Computed values

Formula	Case	Method	Remark	Result
a-In–Ga–Zn–O with cation ratio In:Ga:Zn = 2:1:2	O atom (neighbours Ga at 1.91 Å (which has 5 O), Zn at 1.93 Å (4 O), Zn at 1.97 Å (5 O)), sample 6, generated by quenching, no defect introduced, smeared by 1 eV, energy axis anchored to the peak position measured for ZnO	r²SCAN with a full core hole	not checked against measurements; a learned potential made the glass	X-ray absorption cross-section σ at O K-edge peak 1 of 3 1.03 Mb; X-ray absorption cross-section σ at the 2nd of 3 O K-edge peaks 0.54 Mb; O K-edge XANES peak cross-section (peak 3 of 3) 0.48 Mb
α-quartz SiO2(10-10) with 7.6 vicinal silanols per nm², after adsorbing 0.8 HCl per nm²	surface area of 1.31 nm² per cell	rev-vdW-DF2//r²SCAN+rVV10	-	modification-induced vacuum level shift, measured against the potential deep inside the slab 0.14 eV
initially clean rutile SnO2(110) with 3.1 O atoms per nm² each replaced by 2 Br atoms	surface area of 1.29 nm² per cell	r²SCAN+rVV10	sensitive to the slab's thickness	nbb,broken per simulation cell 0
adsorbate-free Ir (111) facet	surface Ir atom (bonded to 9 Ir, and to Br of the adsorbate; 0.1 Å above the adsorbate-free surface's top heavy atom; one of 3 alike) beside intact adsorbed SiBr4, areal coverage of 0.98 per square nanometer	r²SCAN ΔSCF on r²SCAN+rVV10 geometries	its lab check passed, but had no case like this; at best metastable, as a reacted form is lower	Ir 4f7/2 binding energy (referenced to the Fermi level, calibrated to one measured line) 60.61 eV; Ir 4f7/2 chemical shift referenced to the substrate's own Ir 4f7/2 line -0.20 eV; initial-state contribution to the Ir 4f7/2 core-level shift relative to the substrate peak -0.29 eV; core-hole screening contribution to the Ir 4f7/2 BE shift relative to the substrate signal 0.09 eV
Cl on O's site in amorphous Ga-Zn oxide (Ga:Zn = 1:5)	at an O site originally bonded to Zn at 1.82 Å, Zn at 2.05 Å, Zn at 2.12 Å, Zn at 2.18 Å	HISS	a learned potential made the glass; not checked against measurements; one site in one model; includes a lasting rearrangement of the glass	Fermi level, counted upwards from the conduction band minimum, at which the ion takes two electrons and parts into a neutral O vacancy and a distant ion (charge +1) 0.20 eV
SiO2 on the {0001} faces of 4H-SiC	O atom (bonded to 1 Si at 1.59 Å and 1 Sb at 1.94 Å with an angle of 142°; bonded to the added Sb; 4.8 Å into the amorphous SiO2 from the interface at the Si face (0001) of 4H-SiC) at a Si dangling bond (backed by three O) with Sb in place of the Si (charge 0; 4.8 Å into the amorphous SiO2 from the interface at the Si face (0001) of 4H-SiC) in a stack	r²SCAN ΔSCF on HSE06 geometries	atoms' shifts narrowly missed their lab check; one small model of the interface	O 1s chemical shift from the average binding energy in the bulk-like region of the amorphous SiO2 in the absence of the defect -1.20 eV
excess chlorine atom in a-Ta50C25N25	in one cell, at the most stable site, with nearby atoms Ta 2.40, Ta 2.44, C 2.56, Ta 2.63, C 2.75 Å away	r2SCAN	a most stable site has a host atom moved to another place, and a lower one may have been missed; a learned potential made the glass	Bader charge on Cl -0.72 e; approximate partial volume of Cl 9.7 Å^3; largest single-atom displacement in the host matrix (species: C) 2.76 Å
CH3 adsorbed on (112)-oriented, Si-terminated tetragonal WSi2 after prior adsorption of 18.5 W atoms/nm²	in-plane cell area 1.24 nm²	RPBE//rev-vdW-DF2	the same calculation in rev-vdW-DF2 missed its lab check on clean surfaces; the layer is metastable	adsorption energy (negative values indicate binding) -2.65 eV; adsorption energy relative to that on the clean surface (positive = destabilized) -0.11 eV
P-4m2 phase of Si3Ge with bismuth substituted for 1.04% of its silicon atoms (3.8×10²⁰ dopants per cm³)	ordered alloy, periodic neutral dopants, 2Si+2Ge neighbor site, undoped r2SCAN lattice parameters, site sym. mm2, w/o SOC	r2SCAN	not checked against measurements; another form is close in energy, and other methods may prefer it	band velocity renormalization v/v_undoped at the Fermi surface (corrected for Brillouin-zone folding) 0.97; unfolded-band spectral weight at kF 93 %; relative Bi weight in the band's Fermi-surface states 3.0 %; host band weight on the substitution site before doping (at the Fermi surface) 0.7 %
SiHMe3 adsorbed on Si0.5Ge0.5(100), with OH on each dimer's Si and H on its Ge, on alternate sides of the row	coverage 0.82 per nm², reacted: split into SiC3H10O (with OH from the surface, unbound) and H (on Si), 1 Si-H bond opened	HSE06-D3//r²SCAN+rVV10	not checked against measurements; one random arrangement of the alloy; other products may be lower	adsorption energy of the reacted state relative to the gas-phase molecule (negative if exothermic) -0.89 eV
product complex for the gas-phase abstraction reaction CrO2Cl2 + CH3 → CrO2Cl + CH3Cl	S = 1/2	ωB97X-D3(BJ)	-	r_Cr–Cl (bond cleaved in the reaction) 2.34 Å; Cr–Cl Mayer BO (bond cleaved in the reaction) 0.49; C-Cl internuclear distance for the bond formed in going from reactants to products 1.79 Å; C-Cl Mayer bond order (bond formed by the reaction) 0.89
non-crystalline Ga-Zn oxide of metal composition Ga:Zn = 5:1	Ga atom (bonded to 4 O; 3.89 Å from the defect) at an O vacancy (charge +2; the missing O was bonded to 2 Ga and 2 Zn; nearest metals Ga at 2.2 Å, Ga at 2.4 Å, Zn at 2.5 Å, Zn at 2.8 Å and Ga at 3.4 Å)	HSE06 on r²SCAN geometries	such values missed their lab check; a learned potential made the glass	⁷¹Ga quadrupole coupling constant (C_Q) 24.0 MHz